Simulation summary

## Fe3CoNi2 (C2/m), -1% uniaxial strain along [001]
PET-OMat-S (machine-learned potential) results
total energy per atom referenced to zero strain: 0.676 meV per atom
uniaxial stress (tension positive): -2.032 GPa

## aluminum indium arsenide (Al3InAs4) (P-43m, #215), -1% uniaxial strain along [110]
PBE+D3 results
total energy per atom referenced to zero strain: 0.762 meV per atom
uniaxial stress (tension positive): -0.969 GPa

## H1 Se1 Y1 (P-6m2, #187), -2.4% uniaxial strain along [11-20]
r2SCAN+rVV10 results
total energy per atom referenced to zero strain: 5.227 meV per atom
uniaxial stress (tension positive): -4.232 GPa

## titanium ruthenium oxide (TiRu3O8) (C2/m, #12), -1% uniaxial strain along [001]
MACE-MPA-0 (machine-learned potential) results
total energy per atom referenced to zero strain: 0.319 meV per atom
uniaxial stress (tension positive): -0.935 GPa

## Ga3AlP2As2 (Amm2), +1.2% uniaxial strain along [010]
PET-OMat-S+D3(BJ) (machine-learned potential) results
total energy per atom referenced to zero strain: 1.159 meV per atom
uniaxial stress (tension positive): 1.379 GPa

## Cd2 S1 Se1 (P3m1, #156), +1% uniaxial strain along [0001]
GGA-PBE results
total energy per atom referenced to zero strain: 0.420 meV per atom
uniaxial stress (tension positive): 0.610 GPa

## gallium aluminum phosphide (Ga2AlP3) (C222, #21), -1.5% biaxial strain in the (010) plane
GFN1-xTB (tight binding) results
total energy per atom referenced to zero strain: 3.368 meV per atom
average of the two in-plane principal stresses (tension taken as positive): -1.669 GPa

## zinc cadmium selenide (ZnCdSe2) (P3m1, #156), +3.6% biaxial strain in the (0001) plane
Stillinger-Weber (force field) results
total energy per atom referenced to zero strain: 24.76 meV per atom
average of the two in-plane principal stresses (tension taken as positive): 4.262 GPa

## tin hafnium oxide (SnHf3O8) (P3m1, #156), +1.5% biaxial strain in the (0001) plane
DFT-LDA results
total energy per atom referenced to zero strain: 3.388 meV per atom
average of the two in-plane principal stresses (tension taken as positive): 1.344 GPa

## CoNi4Al5 (P4/mmm), +0.5% uniaxial strain along [100]
EAM (force field) results
total energy per atom referenced to zero strain: 0.085 meV per atom
uniaxial stress (tension positive): 0.476 GPa

## 15R-SiC (R3m, #160), +0.75% shear strain between [0001] and [11-20]
PET-MAD-S 1.6 (machine-learned potential) results
total energy per atom referenced to zero strain: 0.241 meV per atom
shearing stress: 1.050 GPa

## indium aluminum oxide (InAlO3) (R3m, #160), -2.25% biaxial strain in the (10-10) plane, other dimensions held
GGA-PBE results
total energy per atom referenced to zero strain: 16.31 meV per atom
average of the two in-plane principal stresses (tension taken as positive): -10.39 GPa

## ilmenite-type MnSnO3, -0.75% uniaxial strain along [1-100]
rigid-ion Morse (force field) results
total energy per atom referenced to zero strain: 0.435 meV per atom
uniaxial stress (tension positive): -1.530 GPa

## cubic WO3, +0.75% biaxial strain in the (001) plane
BLYP results
total energy per atom referenced to zero strain: 3.028 meV per atom
average of the two in-plane principal stresses (tension taken as positive): 4.385 GPa

## Ge1 O8 Si2 Sn1 (Pm, #6), -2% biaxial strain in the (010) plane
DFT-LDA results
total energy per atom referenced to zero strain: 10.88 meV per atom
average of the two in-plane principal stresses (tension taken as positive): -10.07 GPa

## Ag2S (Cmcm), -1% biaxial strain in the (001) plane
r2SCAN meta-GGA results
total energy per atom referenced to zero strain: 1.367 meV per atom
average of the two in-plane principal stresses (tension taken as positive): -1.054 GPa